DFT results

## In3S2 (space group R-3m), on the lattice of Sc3S2
r²SCAN results
electronic DOS in a window of about ±0.2 eV centered on the Fermi energy: 0.294 states/eV per atom

## MgZnRh2N2 (space group P4/mmm)
WC results
electronic DOS in a window of about ±0.2 eV centered on the Fermi energy: 0.698 states/eV per atom

## Sc3FeO (space group Pm-3m), -1.5% biaxial strain in the (111) plane
LDA+SOC results
electronic DOS in a window of about ±0.2 eV centered on the Fermi energy: 1.176 states/eV per atom
largest atomic spin magnetic moment: 1.877 μB
largest magnitude of the atomic orbital moment μL: 0.070 μB

## Y2LaSi6 (space group P6/mmm)
r²SCAN results
remark: doubtful
electronic DOS in a window of about ±0.2 eV centered on the Fermi energy: 0.496 states/eV per atom

## BaMg2AgAl (space group I4mm)
HSE06 results
electronic DOS in a window of about ±0.2 eV centered on the Fermi energy: 0.493 states/eV per atom

## TaFe2Ni (space group P4/mmm), at 2.5 GPa
r²SCAN results
electronic DOS in a window of about ±0.2 eV centered on the Fermi energy: 0.486 states/eV per atom
Fermi-surface average of vF: 3.662 10⁵ m/s
spin polarisation of the electronic states near the Fermi level: -91.04 %
largest atomic spin magnetic moment: 1.981 μB

## Co3Ga2Ge2 (space group Immm)
HLE17 results
electronic DOS in a window of about ±0.2 eV centered on the Fermi energy: 0.573 states/eV per atom

## MgTiAg4 (space group Cmmm)
PBEsol results
electronic DOS in a window of about ±0.2 eV centered on the Fermi energy: 0.480 states/eV per atom

## Cu3Sn4 (space group C2/m)
HSE06 results
electronic DOS in a window of about ±0.2 eV centered on the Fermi energy: 0.312 states/eV per atom

## SrPt3Al2 (space group P6/mmm)
HSE06 results
electronic DOS in a window of about ±0.2 eV centered on the Fermi energy: 0.250 states/eV per atom

## RuSF (space group P3m1)
LDA (VWN) results
electronic DOS in a window of about ±0.2 eV centered on the Fermi energy: 1.135 states/eV per atom
Fermi-surface average of vF: 1.331 10⁵ m/s
largest atomic spin magnetic moment: 0.000 μB

## beta-NiMn
WC results
electronic DOS in a window of about ±0.2 eV centered on the Fermi energy: 0.776 states/eV per atom
Fermi-surface average of vF: 3.543 10⁵ m/s
spin polarisation of the electronic states near the Fermi level: -59.67 %
largest atomic spin magnetic moment: 3.513 μB